Simulation summary

DFT-PBEsol gives Pb2 Se1 Sn1 Te2 (P-3m1) a lattice constant a of 4.441 Å, a lattice constant c of 10.87 Å, a density of 7.759 g/cm³, a mean distance to the nearest neighbour of 3.104 Å and a shortest distance between two atoms of 3.069 Å. DFT-PBEsol gives Hf1 Zr3 (P63/mmc) a lattice constant a of 6.355 Å, a lattice constant c of 5.090 Å, a density of 8.437 g/cm³, a mean distance to the nearest neighbour of 3.134 Å and a shortest distance between two atoms of 3.134 Å.